First-principles data

Q: What does r2SCAN+rVV10 give for interstitial H in cristobalite-like GeSe2 (I-42d)?
A: The shortest H–Se separation, defect charge +1 is 1.49 Å and the shortest H–Se separation, defect charge -1 is 1.53 Å.

Q: What does TASK give for V_O near the a-HfO2/a-InGaZnO4 interface (2.7 Å into the amorphous InGaZnO4 from interface 1, at a site bonded to 1 Ga + 1 In + 1 Zn) (remark: one site in one model; the glass itself may hold the carrier; a lower structure may be missing; the same calculation in HSE06 missed its lab check)?
A: The (+2/0) charge transition level above the VBM of amorphous InGaZnO4 is 1.86 eV.

Task: estimate the GGA-PBEsol result for monoclinic HfO2, space group P21/c, doped with erbium (6.25% of cation sites) and containing 1.56% compensating oxygen vacancies (clamped to the polar phase's (001) plane at -2% biaxial strain, in its own lowest orientation, one quasi-random Hf30Er2O63 cell) (remark: not checked against measurements).
Answer: εr^S (static, mean) 17.1, ε⊥ at constant strain (long axis ∥ film normal, twofold axis in the film plane) 15.0, average high-frequency dielectric constant ε∞ 4.92, lowest eigenvalue of the clamped static dielectric tensor 14.6, ε2^S (static, ε1^S ≤ ε2^S ≤ ε3^S, principal values) 17.9 and maximum principal static dielectric constant, strain-clamped 18.7

Task: estimate the LAK on r2SCAN geometries result for an In atom (bonded to 6 O; 3.78 Å from the defect) at interstitial H (charge -1; as H on metal; nearest metals In at 1.8 Å, Ga at 1.9 Å, Ga at 2.5 Å, Ga at 2.8 Å and In at 3.8 Å) in a-InGaZnO4 obtained at a quenching rate of 3 K ps⁻¹ (remark: such values missed their lab check, which had only other elements; a learned potential made the glass; usually not the lowest form at this charge; includes a lasting rearrangement of the glass).
Answer: quadrupole coupling constant C_Q of ¹¹⁵In -93 MHz

Q: What does B2GP-PLYP-D3(BJ)//ωB97X-D3(BJ) give for the gas-phase dissociative ionization e⁻ + SnF4(py) → SnF4 + pyridine⁺ + 2 e⁻ (py: pyridine) (remark: not checked against measurements)?
A: The thermochemical onset at 0 K is 10.48 eV.

Task: estimate the RPBE//rev-vdW-DF2 result for Si(CH3)2(N(C(CH3)(NCH3))(CH3)) on Ni(111) (remark: the same calculation in rev-vdW-DF2 missed its lab check).
Answer: formation energy relative to CH4(g), NH3(g), SiH4(g) and H2(g) 5.82 eV

Q: What does ωB97M-V//ωB97X-D3(BJ) give for gas-phase IrI(CO)⁺ production via e⁻ + IrI(CO)2 → IrI(CO)⁺ + CO + 2e⁻ (remark: not checked against measurements)?
A: The thermochemical onset at 0 K is 10.96 eV.

Task: estimate the HSE result for interstitial F next to interstitial O in diamond cubic Si (Fd-3m) (charge 0, spin 1/2, about Cs symmetry, nucleus: Si with 4 Si at 2.31 to 2.36 Å, 2.31 Å from the atom with the most spin, mean of 2 alike) (remark: this charge is never the stable one; the isotropic part lacks core polarization).
Answer: Fermi-contact hyperfine coupling a for silicon-29 -38.5 MHz and ²⁹Si anisotropic hyperfine parameter b (with A∥ = a + 2b) -0.36 MHz

Q: What does optB88-vdW//rev-vdW-DF2 give for HCl* on Al/Ir-terminated IrAl(110) (remark: the same calculation in rev-vdW-DF2 missed its lab check)?
A: The adsorption energy (negative values indicate binding) is -0.30 eV.

Task: estimate the r2SCAN-D4//ωB97X-D3(BJ) result for the gas-phase ion-pair formation e⁻ + IrCl(CO)2 → IrCl(CO)⁻ + CO⁺ + e⁻ (remark: not checked against measurements).
Answer: thermochemical onset at 0 K 13.49 eV

Q: What does PBE0-D3(BJ)//ωB97X-D3(BJ) give for the polar dissociation of an isolated AlF2Cl molecule to AlFCl⁺ and F⁻ by electron impact (remark: not checked against measurements)?
A: The thermochemical onset at 0 K is 11.45 eV.

Task: estimate the ωB97M-V//ωB97X-D3(BJ) result for the gas-phase dissociative ionization e⁻ + SnH3(OSiMe3) → SnH2(OSiMe3)⁺ (rearranged) + H + 2 e⁻ (remark: not checked against measurements).
Answer: thermochemical onset at 0 K 9.51 eV

Task: estimate the transition-state theory on r2SCAN-D4//PBE0-D3(BJ) result for the gas-phase reaction Ti(C5Me5)(OMe)3 + H2 → Ti(C5Me5)H(OMe)2 + MeOH (remark: not checked against measurements; the saddle lies below the separated products).
Answer: log10 of the rate per molecule in s⁻¹ at a co-reactant partial pressure of 100 Pa and 200 °C -10.2, log10 of the rate per molecule in s⁻¹ at a co-reactant partial pressure of 100 Pa and 300 °C -7.8 and log10 of the rate per molecule in s⁻¹ at a co-reactant partial pressure of 100 Pa and 400 °C -6.1

Task: estimate the RPBE on rescaled r2SCAN geometries result for a free-standing 1.15 nm diameter [10-10] nanowire of Ru (P63/mmc) (36 atoms per repeat) (remark: not checked against measurements).
Answer: excess energy with respect to bulk at 0 K 0.880 eV per atom and excess energy per unit nominal surface area at 0 K 2.93 J/m^2

Q: What does CCSD(T)//ωB97X-D3(BJ) give for the gas-phase ion-pair formation e⁻ + Te(iPr)Cl → Te(iPr)⁺ + Cl⁻ + e⁻ (remark: not checked against measurements)?
A: The thermochemical onset at 0 K is 7.21 eV.

Q: What does rev-vdW-DF2 give for the reaction Al(C2H5)2(acac)* → Al(C2H5)2* + acac* on Al-terminated θ-CuAl2(001) (acac: acetylacetonate) (remark: the surface itself rearranges; DFT didn't follow the whole path)?
A: The length of the breaking Al-O bond in the transition state is 2.42 Å, the transition-state imaginary-mode wavenumber with immobile slab atoms, sign dropped is 38 1/cm, the net QTAIM charge on the adsorbate in the transition state is -2.23 e and the ZPE correction to Ea,fwd is -0.05 eV.

Task: estimate the ωB97X-D3(BJ) result for gaseous GeClI (name: chloroiodogermylene).
Answer: Ge Hirshfeld charge 0.32 e, Cl Hirshfeld charge -0.18 e and I Hirshfeld charge -0.14 e

Task: estimate the r2SCAN molecular dynamics result for the recoil ejection of Pd from the surface of clean Pd(110) (kick along the outward normal to the Pd atom, which has 7 Pd-Pd bonds to the surface and is outermost, 0.86 nm² cell at 0 K, one trajectory after a recoil of 5.061 eV).
Answer: Pd rise (t = 17.2 fs) 0.51 Å, Pd rise (t = 36.91 fs) 1.05 Å, Pd rise (t = 59.46 fs) 1.58 Å, Pd rise (t = 81.36 fs) 2.02 Å, Pd rise (t = 113 fs) 2.55 Å and Pd rise (t = 148.98 fs) 3.04 Å

Q: What does r2SCAN + Boltzmann transport with a constant relaxation time give for La1 Nb2 O7 Rb2 (Cmcm) (r2SCAN structure, axes c < b < a) (remark: this method missed its lab check on Hall coefficients for a constant mean free path; the mean Hall coefficient's sign depends on the scattering that is assumed; may not be converged; so anisotropic that a polycrystal's value can lie far from the mean; numerically unsure, as it hardly conducts in one direction)?
A: The low-field Hall coefficient R0 for H ∥ a at T = 295 K is -11.3 ×10⁻¹⁰ m³/C, the ordinary Hall coefficient R0 at 295 K in a weak field parallel to b (negative for electron-like carriers) is 13.9 ×10⁻¹⁰ m³/C, the ordinary part of the weak-field Hall coefficient at 295 K for H//c (RH < 0 if electron-like) is 8.00 ×10⁻¹⁰ m³/C and the direction-averaged ordinary low-field Hall coefficient RH at 295 K (negative for electrons) is 3.52 ×10⁻¹⁰ m³/C.

Task: estimate the r²SCAN result for a Ga atom (bonded to 5 O and 1 H; to 6 O without the defect; 1.83 Å from the defect) at an O vacancy holding two H (charge 0; as two H on metals; the missing O was bonded to 4 Ga; nearest metals Ga at 1.6 Å, Ga at 2.1 Å, Ga at 2.3 Å, Ga at 2.3 Å and Ga at 3.2 Å) in amorphous In-Ga mixed oxide with a molar In-to-Ga ratio of 1:2 (remark: not checked against measurements; a learned potential made the glass; with the core hole its sign may differ).
Answer: initial-state Ga 1s core-level shift (CLS) from the mean Ga binding energy in the defect-free film 0.11 eV and initial-state contribution to the Ga 1s binding energy shift, referenced to the same atom with no defect present 0.23 eV

Task: estimate the r2SCAN+rVV10 result for a C atom (in a molecule with no bond to the surface; bonded to 2 H and 2 C; one of 2 alike) of intact adsorbed (benzene)(1,3-cyclohexadiene)ruthenium on (101)-oriented α-cristobalite SiO2 with a single-silanol surface concentration of 4.9 × 10¹⁴ cm⁻² (coverage 0.61 per nm²).
Answer: length of the shortest carbon–hydrogen bond 1.09 Å, C-H bond length (max) 1.10 Å, C-C bond length (min) 1.52 Å, maximum C–C bond length 1.53 Å and Δz above the uppermost heavy atom of the adsorbate-free surface 4.2 Å

Q: What does r2SCAN-D4//ωB97X-D3(BJ) give for the gas-phase ion-pair formation e⁻ + BEtCl2 → BEtCl⁺ + Cl⁻ + e⁻ (remark: not checked against measurements)?
A: The thermochemical onset at 0 K is 8.21 eV.

Task: estimate the r2SCAN-D4//ωB97X-D3(BJ) result for the ligand redistribution WF6(g) + BCl3(g) → WClF5(g) + BCl2F(g) (remark: not checked against measurements).
Answer: relative enthalpy ΔH of the singlet TS in step 2 of 2 at 298 K (separated reactants as zero) 55.7 kJ/mol

Q: What does PBEsol + Boltzmann transport with a constant mean free path give for Ba1 Sn3 (P63/mmc) (r2SCAN structure) (remark: the same calculation in r2SCAN missed its lab check; so anisotropic that a polycrystal's value can lie far from the mean)?
A: The low-field Hall coefficient R0 for H ∥ a at T = 295 K is -1.27 ×10⁻¹⁰ m³/C, the ordinary part of the weak-field Hall coefficient at 295 K for H//c (RH < 0 if electron-like) is -10.5 ×10⁻¹⁰ m³/C and the direction-averaged ordinary low-field Hall coefficient RH at 295 K (negative for electrons) is -4.36 ×10⁻¹⁰ m³/C.